| crystal | symmetry | system | theory | remark | result |
|---|---|---|---|---|---|
| 6R-TaS2 | R3m | Ce substituting for Ta (site 2 of 2), 1 in 8 | r2SCAN+D3(BJ) | - | electronic density of states near the Fermi level (within about 0.4 eV) 0.534 states/eV per atom |
| triclinic Y6Sb2As3Te | #2 | neutral Sb on the As site (site 1 of 2), 36-atom supercell | PBEsol | - | electronic density of states near the Fermi level (within about 0.4 eV) 0.227 states/eV per atom |
| monoclinic ordered HfTa0.25Nb0.75N2 | #6 | Zr incorporated on the Hf sublattice (site 3 of 4), substitution level 1/8 | r2SCAN | - | electronic density of states near the Fermi level (within about 0.4 eV) 0.254 states/eV per atom |
| orthorhombic Zr4VC2N3 | #44 | neutral N vacancy (site 1 of 3), 30-atom supercell | r2SCAN | - | electronic density of states near the Fermi level (within about 0.4 eV) 0.374 states/eV per atom |
| orthorhombic Ti3Rh2NiGaAl2 | #38 | - | SOGGA11 | - | electronic density of states near the Fermi level (within about 0.4 eV) 0.543 states/eV per atom |
| rhombohedral TaWS2Se2 | #160 | - | optB88-vdW | doubtful: the average over energy may be far from the value at the Fermi level itself, and can even change the other way | electronic density of states near the Fermi level (within about 0.4 eV) 0.365 states/eV per atom |
| Pd9AgSn2 | P4/mmm | Cu substituting for Pd (site 2 of 4), 1 in 18 | r2SCAN+rVV10 | - | electronic density of states near the Fermi level (within about 0.4 eV) 0.628 states/eV per atom |
| rhombohedral Al3B4N6As | #160 | - | SOGGA11 | - | electronic density of states near the Fermi level (within about 0.4 eV) 0.057 states/eV per atom |
| cubic Ti2C | #227 | B incorporated on the C sublattice, 25% B-doped | HSE06 | - | electronic density of states near the Fermi level (within about 0.4 eV) 0.418 states/eV per atom |
| NbSn2S4Se2 | C2/m | neutral S vacancy (next to 3 Sn), 27-atom cell | r2SCAN+D3(BJ) | - | electronic density of states near the Fermi level (within about 0.4 eV) 0.253 states/eV per atom |
| trigonal Hf3TaS7Se | #156 | Br incorporated on the S sublattice (site 4 of 7), substitution level 1/28 | r2SCAN+D3(BJ) | doubtful: the average over energy may be far from the value at the Fermi level itself, and can even change the other way | electronic density of states near the Fermi level (within about 0.4 eV) 0.149 states/eV per atom |
| hexagonal TiTaAlC | #187 | vanadium incorporated on the Ti sublattice, substitution level 1/8 | HSE06 | - | electronic density of states near the Fermi level (within about 0.4 eV) 0.269 states/eV per atom |
| BaAu6Si8 | R-3 | neutral Ne interstitial, 30-atom cell | PBEsol | - | electronic density of states near the Fermi level (within about 0.4 eV) 0.334 states/eV per atom |
| trigonal Ba2Ag | #157 | Zn incorporated on the Ag sublattice (site 1 of 2), substitution level 1/9 | r2SCAN+SOC | - | electronic density of states near the Fermi level (within about 0.4 eV) 1.150 states/eV per atom |
| Ba4Si3Ge9 | Cm | - | r2SCAN | - | electronic density of states near the Fermi level (within about 0.4 eV) 0.366 states/eV per atom |
| ScZr4N4 | I4/m | In substituting for Sc, 1 in 4 | PBEsol | - | electronic density of states near the Fermi level (within about 0.4 eV) 0.386 states/eV per atom |
| monoclinic Ta5NbW3Ru3 | #6 | - | r2SCAN | doubtful: the average over energy may be far from the value at the Fermi level itself, and can even change the other way | electronic density of states near the Fermi level (within about 0.4 eV) 0.408 states/eV per atom |
| monoclinic Sr5Zn6 | #12 | Li incorporated on the Zn sublattice (site 3 of 3), substitution level 1/18 | N12 | - | electronic density of states near the Fermi level (within about 0.4 eV) 0.832 states/eV per atom |
| rutile-type IrO2 | - | - | WC | - | electronic density of states near the Fermi level (within about 0.4 eV) 0.465 states/eV per atom |
| NbCo2Cu | Fm-3m | neutral Co-on-Nb antisite, 32-atom cell | r2SCAN+rVV10 | doubtful | electronic density of states near the Fermi level (within about 0.4 eV) 0.689 states/eV per atom; spin polarization ratio near the Fermi energy -7.47 %; net spin magnetization integrated over the cell 2.998 μB; largest single-site spin moment (m_max) 2.161 μB |
| orthorhombic W2TiVO8 | #44 | neutral O vacancy (site 2 of 4), 36-atom supercell | HSE06 | - | electronic density of states near the Fermi level (within about 0.4 eV) 0.097 states/eV per atom; spin polarization ratio near the Fermi energy -14.50 %; net spin magnetization integrated over the cell 3 μB; largest single-site spin moment (m_max) 1.547 μB |
| trigonal Mg6La2Si3 | #157 | - | AM05 | - | electronic density of states near the Fermi level (within about 0.4 eV) 0.236 states/eV per atom |
| Mg4Ni2PdCu | C2/m | - | PBEsol | - | electronic density of states near the Fermi level (within about 0.4 eV) 0.458 states/eV per atom; mixing energy relative to Mg4Pd3Cu and Mg4Ni3Cu in the R-3m structure 6.749 meV per atom |
| Ag3Sn | P63/mmc | neutral Sn-on-Ag antisite, 24-atom cell | HSE06 | - | electronic density of states near the Fermi level (within about 0.4 eV) 0.233 states/eV per atom |
| tetragonal MgLa2YO | #123 | - | LDA | - | electronic density of states near the Fermi level (within about 0.4 eV) 0.875 states/eV per atom |
| hexagonal V4AuCuC2 | #187 | Ni incorporated on the Cu sublattice, substitution level 1/4 | r2SCAN+rVV10 | - | electronic density of states near the Fermi level (within about 0.4 eV) 0.637 states/eV per atom |
| hexagonal MgRuAs | #189 | neutral As vacancy (next to 3 Mg and 6 Ru), 54-atom supercell | r2SCAN | - | electronic density of states near the Fermi level (within about 0.4 eV) 0.488 states/eV per atom |
| rhombohedral La8P3NS3 | #166 | Te incorporated on the P sublattice, substitution level 1/6 | PBEsol | - | electronic density of states near the Fermi level (within about 0.4 eV) 0.615 states/eV per atom |
| tetragonal YTi3Pd12 | #123 | neutral Pd on the Ti site (site 1 of 2), 32-atom supercell | PBEsol | - | electronic density of states near the Fermi level (within about 0.4 eV) 0.611 states/eV per atom |
| tetragonal spinel ZnV2O4 | - | Cr incorporated on the vanadium sublattice, substitution level 1/8 | WC | - | electronic density of states near the Fermi level (within about 0.4 eV) 0.549 states/eV per atom; spin polarization ratio near the Fermi energy 0.48 %; net spin magnetization integrated over the cell 1.163 μB; largest single-site spin moment (m_max) 2.690 μB |
| IrPt3Ge4 | Pm | neutral Pt vacancy (site 1 of 3), 32-atom cell | r2SCAN+D3(BJ)-ATM+SOC | - | electronic density of states near the Fermi level (within about 0.4 eV) 0.263 states/eV per atom |
| rhombohedral ScCu9Ga2 | #166 | - | PBEsol | - | electronic density of states near the Fermi level (within about 0.4 eV) 0.478 states/eV per atom |